## NaLiBa2F6 (R-3)
HSE06 results
calculated band gap: 8.9 eV